Calculated properties

reduced-density amorphous InGaZnO$_4$ (ρ = 4.75 g cm⁻³), O atom (neighbours Ga at 1.82 Å (which has 3 O), Zn at 1.95 Å (4 O), In at 2.07 Å (4 O); 2.79 Å from the defect) at an O vacancy (charge +1; the missing O was bonded to 2 In and 1 Ga; nearest metals Ga at 1.7 Å, In at 2.3 Å, In at 2.3 Å, Ga at 3.3 Å and Zn at 3.3 Å) / LAK on r2SCAN geometries (remark: a learned potential made the glass; this form is never the stable one in HSE06) / net s spin on the atom (in its PAW sphere) 0.008 electrons / net p spin on the atom (in its PAW sphere) 0.044 electrons